Calculated properties

When Sr3Cu2O4Br2 in I4/mmm is calculated with r²SCAN+rVV10 shifted to the HSE06 gap, the refractive index at 589 nm (across c) is 2.45 and the refractive index at 589 nm (along c) is 1.91.

We ran r²SCAN shifted to the HSE06 gap on Fr2PaF6 in P-3m1 and found that its refractive index at 589 nm (across c) is 1.58 and its refractive index at 589 nm (along c) is 1.56.

We ran r²SCAN+rVV10 shifted to the HSE06 gap on KAgZrSe3 in Cmcm and found that its refractive index at 589 nm (along a) is 3.52, its refractive index at 589 nm (along b) is 2.84 and its refractive index at 589 nm (along c) is 3.77.

When Sn2Se3 in Cc is calculated with r²SCAN+rVV10 shifted to the HSE06 gap, the refractive index at 589 nm (along b) is 2.83, the refractive index at 589 nm (at 17° from a) is 3.42 and the refractive index at 589 nm (at 36° from c) is 3.90.

We ran r²SCAN shifted to the HSE06 gap on Tl3(B12H12)Cl in R-3m and found that its refractive index at 589 nm (across c) is 2.07 and its refractive index at 589 nm (along c) is 2.06.

When CaAgSb in Pnma is calculated with r²SCAN shifted to the HSE06 gap, the refractive index at 589 nm (along a) is 4.56, the refractive index at 589 nm (along b) is 4.12 and the refractive index at 589 nm (along c) is 4.98.

When Sc6TeO12 in R-3 is calculated with r²SCAN shifted to the HSE06 gap, the refractive index at 589 nm (across c) is 2.05 and the refractive index at 589 nm (along c) is 2.02.

We ran r²SCAN+rVV10 shifted to the HSE06 gap on C3H3AgN2O3S in P21/c and found that its refractive index at 589 nm (at 21° from a) is 1.69, its refractive index at 589 nm (along b) is 1.83 and its refractive index at 589 nm (at 22° from c) is 1.88.

When Rb2ScSi4O10F in I4/m is calculated with r²SCAN shifted to the HSE06 gap, the refractive index at 589 nm (across c) is 1.58 and the refractive index at 589 nm (along c) is 1.56.

When CaSn(CO3)2 in R-3 is calculated with r²SCAN shifted to the HSE06 gap, the refractive index at 589 nm (across c) is 1.96 and the refractive index at 589 nm (along c) is 1.74.

When K3PmY2S6 in C2/m is calculated with r²SCAN+rVV10 shifted to the HSE06 gap, the refractive index at 589 nm (perpendicular to the ab plane) is 2.16, the refractive index at 589 nm (along b) is 2.29 and the refractive index at 589 nm (along a) is 2.29.

When MgNiPt2O6 in Cmmm is calculated with r²SCAN+U shifted to the HSE06 gap, the refractive index at 589 nm (along a) is 2.66, the refractive index at 589 nm (along b) is 2.76 and the refractive index at 589 nm (along c) is 2.84.

When SrMo3O6(PO4)2 in P21/m is calculated with r²SCAN+U shifted to the HSE06 gap, the refractive index at 589 nm (along b) is 1.99, the refractive index at 589 nm (at 41° from a) is 2.08 and the refractive index at 589 nm (at 19° from c) is 2.19.

When PbScInCl6 in P312 is calculated with r²SCAN shifted to the HSE06 gap with spin–orbit coupling, the refractive index at 589 nm (across c) is 2.04 and the refractive index at 589 nm (along c) is 1.97.

When Sc2NpPuO8 in Cmmm is calculated with r²SCAN shifted to the HSE06 gap, the refractive index at 589 nm (along a) is 2.32, the refractive index at 589 nm (along b) is 2.09 and the refractive index at 589 nm (along c) is 2.53.

When CsFeInH6 in P312 is calculated with r²SCAN shifted to the HSE06 gap, the refractive index at 589 nm (across c) is 2.15 and the refractive index at 589 nm (along c) is 1.92.

We ran r²SCAN shifted to the HSE06 gap on GdBiCu2O2Se2 in P4mm and found that its refractive index at 589 nm (across c) is 3.30 and its refractive index at 589 nm (along c) is 3.36.

When CsCoO2 in Cmce is calculated with r²SCAN+U shifted to the HSE06 gap, the refractive index at 589 nm (along a) is 2.14, the refractive index at 589 nm (along b) is 1.89 and the refractive index at 589 nm (along c) is 2.19.

We ran r²SCAN+rVV10 shifted to the HSE06 gap on Rb8As2Se in Immm and found that its refractive index at 589 nm (along a) is 2.76, its refractive index at 589 nm (along b) is 2.51 and its refractive index at 589 nm (along c) is 2.79.

When LaFe3(BO3)4 in R32 is calculated with r²SCAN+U shifted to the HSE06 gap, the refractive index at 589 nm (across c) is 2.02 and the refractive index at 589 nm (along c) is 1.93.

When Ca2ZrTiGe2O10 in P-1 is calculated with r²SCAN shifted to the HSE06 gap, the refractive index at 589 nm (at 39° from b) is 1.89, the refractive index at 589 nm (at 15° from a) is 1.91 and the refractive index at 589 nm (at 19° from c) is 2.02.

When HoMnO3 in P63cm is calculated with r²SCAN+U shifted to the HSE06 gap, the refractive index at 589 nm (across c) is 2.16 and the refractive index at 589 nm (along c) is 2.21.

We ran r²SCAN+rVV10 shifted to the HSE06 gap on BaLaAuTe3 in Pnma and found that its refractive index at 589 nm (along a) is 3.53, its refractive index at 589 nm (along b) is 3.60 and its refractive index at 589 nm (along c) is 3.53.

We ran r²SCAN shifted to the HSE06 gap on Cs4PoO5 in I4 and found that its refractive index at 589 nm (across c) is 1.92 and its refractive index at 589 nm (along c) is 1.78.